First-principles data

amorphous SiO2 with 4.1 OH per nm², band of the antisymmetric Si-O stretch of O bonded to two Si (one mode per cell) at the reacting site before the step O-H* + O-SiCl3* → (O)2SiCl2* + HCl (earlier: SiCl4 binds at O-H and loses Cl as HCl), 1.5 nm² cell by GGA-PBEsol (remark: one small patch, and a learned potential made the glass) => mean bond length ⟨r⟩ of the stretching bonds 1.638 angstrom